According to HSE06 hybrid DFT, Ag on Ga's site in zinc-blende GaP (F-43m) (in its lowest form at each charge) (remark: the spin is unsure; not checked against measurements) has a lowest eigenvalue of the elastic dipole tensor in charge state 0 (positive for lattice expansion) of -0.2 eV, an intermediate principal elastic dipole component, charge 0 (sign convention: positive = expansive) of 0.7 eV and an elastic dipole tensor, max. principal value (q = 0, > 0 for expansion) of 7.2 eV.

At the r2SCAN+rVV10 on rescaled r2SCAN geometries level, interstitial nitrogen (Nᵢ) diffusion in PtAl₂ (Fm3̄m) (remark: not checked against measurements; the lowest interstitial has a host atom off its site, which may take a high barrier to reach; in the undisturbed crystal it would dissolve less, bind to vacancies much more strongly and perhaps move faster) shows a migration barrier for 3D diffusion without ZPE correction of 1.48 eV and a ZPE-corrected 3D migration barrier (ZPE from r2SCAN) of 1.47 eV.

At the transition-state theory on r2SCAN+rVV10 level, the etch step (*O)SiF3 + HCl(g) → *OH + SiClF3(g) (HCl breaking the last Si-O back bond; once the site has reacted with 3 HF) on bare α-quartz SiO2(0001), closed by siloxane bridges (1.44 nm² cell) (remark: this method missed its lab check on barriers) shows a log10 of the elementary-step rate per free surface site in s⁻¹ from the gas at p = 1 Torr and T = 25 °C of -16.1, a log10 of the elementary-step rate per free surface site in s⁻¹ from the gas at p = 1 Torr and T = 250 °C of -8.3, a log10 of the elementary-step rate per free surface site in s⁻¹ from the gas at p = 1 Torr and T = 600 °C of -4.1, a log10 of the rate constant in s⁻¹ for reaction from the adsorbed state at 25 °C of -10.6 and a log10 of the rate constant in s⁻¹ for reaction from the adsorbed state at 250 °C of -1.4.

According to PBE0-D3(BJ)/SMD//B3LYP-D4, the aqueous cleavage of the Si-O bond of SiF3-OSiH3 (a cluster model of SiO2) by acid hydrolysis with H3O⁺ (2 further explicit waters, etchant at 1 mol/L, associative path) (remark: this method missed its lab check; probably too high, as the hydronium must stay beside the bond) has a Gibbs free energy of activation ΔG‡ at 25 °C for the greatest climb from the reactants or any previously reached minimum of 66.9 kJ/mol and a log10 of the Eyring rate constant per bond (s⁻¹) at 25 °C and 1 M etchant of 1.1.

According to optB88-vdW//rev-vdW-DF2, the decomposition of surface-bound Al(CH₂CHCH₂)I₂ to surface-bound AlI₂ and CH₂CHCH₂ on aluminum-terminated Ni₂Al₃(101̄1) (remark: this method puts whole depositions too far uphill) has a reaction energy with each species adsorbed separately of -0.11 eV.

At the optB88-vdW//rev-vdW-DF2 level, cyclo[CCCH2CH2CCHCH2CH2] adsorbed on Ir(100) (remark: the same calculation in rev-vdW-DF2 missed its lab check) shows an E_f (vs. CH₄(g), H₂(g)) of 5.97 eV.

According to r2SCAN meta-GGA, zinc at the vanadium position in V₂AlC (P6₃/mmc) (remark: not checked against measurements) has a solution energy of Zn relative to bulk Zn and bulk V of 2.68 eV.

At the PW6B95-D3(BJ)//ωB97X-D3(BJ) level, the gas-phase addition Mo((CH3)3CN)2Cl2 + HI → Mo((CH3)3CNH)((CH3)3CN)Cl2I (remark: not checked against measurements) shows a heat of reaction ΔH at 298 K of -83.8 kJ/mol.

At the r2SCAN on r2SCAN+rVV10 geometries level, the reaction In-O + NH3 → In-NH2 + H-O of one molecule with one In-O bond in amorphous In2O3 (at one 2.1 Å bond picked for a low transition state, with the attacked In bonded to 5 O, and the leaving O to 4 In at angles of 109°, 122° and 123° to the bond) (remark: not checked against measurements; a learned potential made the glass; other bonds change too; the search is unsure in glasses with a metal; includes a lasting rearrangement of the glass) shows a reactant complex energy with respect to the isolated molecule and the empty glass of 0.91 eV.

At the HSE06 on r2SCAN geometries level, a Zn atom (bonded to 6 O at 2.07 to 2.21 Å) in amorphous In-Ga-Zn oxide (In:Ga:Zn = 2:1:1) (defect-free, quenched sample 8) (remark: such values missed their lab check; a learned potential made the glass) shows a ⁶⁷Zn NQCC (C_Q) of 8.4 MHz.

According to DFT (PBEsol), the band of the Ga-O stretch of OH bonded to Ga (6 modes per cell) on GaAs(110) passivated with one OH group on every outermost Ga and one H atom on every outermost As (1.4 nm² cell) has an average length of the stretching bonds of 1.820 angstrom.

At the r2SCAN meta-GGA level, an O atom (bonded to 1 In, 2 Ga and 1 Zn; to 1 In and 2 Ga without the defect; 2.96 Å from the defect) at an O vacancy holding one H (charge +1; as H on metal; the missing O was bonded to 2 Ga and 1 Zn; nearest metals Zn at 1.6 Å, Ga at 1.7 Å, Ga at 3.1 Å, Ga at 3.1 Å and Ga at 3.3 Å) in amorphous In-Ga-Zn-O (In:Ga:Zn = 1:4:1) (remark: not checked against measurements; a learned potential made the glass; without the cell's charged background, about 0.2 eV higher per unit of positive charge; with the core hole its sign may differ) shows an initial-state O 1s core-level binding energy shift relative to the O average in the defect-free film of -0.45 eV and a defect-induced initial-state shift in the O 1s binding energy of the same atom of -0.17 eV.